Computed values

| Formula | System | Method | Remark | Result |
|---|---|---|---|---|
| clean Mo(110) | inhibitor layer of octylphosphonic acid (bound by OctPO3H2 → PC8H18O3* + ½ H2), lateral cell area: 1.54 nm² | r2SCAN+rVV10 | this method missed its lab check on layers' densities and losses | reaction energy per added molecule (from 3.9 to 4.6 per nm²) -3.50 eV; reaction energy per added molecule (from 4.6 to 5.2 per nm²) -2.32 eV; reaction energy per added molecule (from 5.2 to 5.9 per nm²) -2.14 eV; reaction energy per added molecule (from 5.9 to 6.5 per nm²) 6.66 eV |
| clean W(110) | inhibitor layer of dichlorodimethylsilane (bound by SiMe2Cl2 → SiC2H6* + 2 Cl*), lateral cell area: 1.48 nm² | rev-vdW-DF2//r2SCAN+rVV10 | r2SCAN+rVV10 missed its lab check on layers' densities and losses; its electronic state is in doubt | reaction energy per added molecule (from 0 to 0.7 per nm²) -3.16 eV; reaction energy per added molecule (from 0.7 to 1.3 per nm²) -3.26 eV; reaction energy per added molecule (from 1.3 to 2 per nm²) -2.86 eV; reaction energy per added molecule (from 2 to 2.7 per nm²) -0.52 eV |
| amorphous SiO2 with 4.1 OH per nm² | inhibitor layer of FC6H4NH2 (bound by FC6H4NH2 + OH* → C6H5NF* + H2O), 1.45 nm² cell | optB88-vdW//r2SCAN+rVV10 | r2SCAN+rVV10 missed its lab check on layers' densities and losses; one patch of a glass that a learned potential made; the slab has a lower form; this layer may not form | reaction energy per added molecule (from 0 to 0.7 per nm²) -0.16 eV; reaction energy per added molecule (from 0.7 to 1.4 per nm²) 0.00 eV; reaction energy per added molecule (from 1.4 to 2.1 per nm²) -0.05 eV; reaction energy per added molecule (from 2.1 to 2.8 per nm²) 0.17 eV |
| pristine m-HfO2(-111) | ordered monolayer of the carboxylic acid C7H6O2 (R-COOH → RCOO* + H*, R = phenyl, H* on a surface anion) | rev-vdW-DF2 | not checked against measurements; a small difference, which magnifies errors | reaction energy per added molecule (on going from 2.29 to 4.58 per nm², negative if favourable) -2.0 eV |
| bare Cu(100) | ordered monolayer of the phosphonic acid C18H39O3P (R-PO(OH)2 → RPO3H* + ½ H2, R = octadecyl) | rev-vdW-DF2 | not checked against measurements; a small difference, which magnifies errors | reaction energy per added molecule (on going from 3.94 to 4.51 per nm², negative if favourable) -4.2 eV |
| bare Ru(0001) | ordered monolayer of the sulfonic acid C18H38O3S (R-SO3H → RSO3* + ½ H2, R = octadecyl) | BEEF-vdW on rev-vdW-DF2 geometries | not checked against measurements; a small difference, which magnifies errors | reaction energy per added molecule (on going from 3.17 to 3.97 per nm², negative if favourable) -3.2 eV; reaction energy per added molecule (on going from 3.97 to 4.54 per nm², negative if favourable) -1.1 eV |
| clean Pt(111) | inhibitor layer of 3-hexyne (bound by hexyne → C6H9* + ½ H2), lateral cell area: 1.67 nm² | optB88-vdW//r2SCAN+rVV10 | r2SCAN+rVV10 missed its lab check on layers' densities and losses | reaction energy per added molecule (from 0 to 0.6 per nm²) -2.41 eV; reaction energy per added molecule (from 0.6 to 1.2 per nm²) -2.26 eV; reaction energy per added molecule (from 1.2 to 1.8 per nm²) -2.05 eV; reaction energy per added molecule (from 1.8 to 2.4 per nm²) -1.66 eV; reaction energy per added molecule (from 2.4 to 3 per nm²) -0.81 eV; reaction energy per added molecule (from 3 to 3.6 per nm²) 0.65 eV |
| bare monoclinic WO3(001) | ordered monolayer of the thiol C10H5F17S (R-SH → RS* + H*, R = 1H,1H,2H,2H-perfluorodecyl, H* on a surface anion) | rev-vdW-DF2 | not checked against measurements; a small difference, which magnifies errors; at one density or more, protons moved, so the layer isn't quite the equation's product | reaction energy per added molecule (on going from 1.84 to 3.69 per nm², negative if favourable) -1.6 eV |
| bare α-Al2O3(0001) | ordered monolayer of the phosphonic acid C12H24F3O3P (R-PO(OH)2 → RPO3H* + H*, R = 12,12,12-trifluorododecyl, H* on a surface anion) | rev-vdW-DF2 | not checked against measurements; a small difference, which magnifies errors; at one density or more, includes a rearrangement of the surface; at one density or more, protons moved, so the layer isn't quite the equation's product | reaction energy per added molecule (on going from 3.41 to 3.83 per nm², negative if favourable) -2.9 eV |
| TiN (100), bare | inhibitor layer of benzotriazole (bound by benzotriazole → C6H4N3* + ½ H2), lateral cell area: 1.78 nm² | RPBE//r2SCAN+rVV10 | r2SCAN+rVV10 missed its lab check on layers' densities and losses; its electronic state is in doubt | reaction energy per added molecule (from 0 to 0.6 per nm²) -1.11 eV; reaction energy per added molecule (from 0.6 to 1.1 per nm²) -0.84 eV; reaction energy per added molecule (from 1.1 to 1.7 per nm²) -0.92 eV; reaction energy per added molecule (from 1.7 to 2.2 per nm²) -0.66 eV; reaction energy per added molecule (from 2.2 to 2.8 per nm²) 0.26 eV; reaction energy per added molecule (from 2.8 to 3.4 per nm²) -1.45 eV |
| unmodified Cu2O (111) surface | ordered monolayer of the phosphonic acid C6H7O3P (R-PO(OH)2 → RPO3H* + H*, R = phenyl, H* on a surface anion) | rev-vdW-DF2 | not checked against measurements; a non-stoichiometric surface may be more stable; a small difference, which magnifies errors; at one density or more, not every molecule is bonded to the surface; at one density or more, protons moved, so the layer isn't quite the equation's product; at one density or more, includes a rearrangement of the surface | reaction energy per added molecule (on going from 3.23 to 4.84 per nm², negative if favourable) -1.6 eV |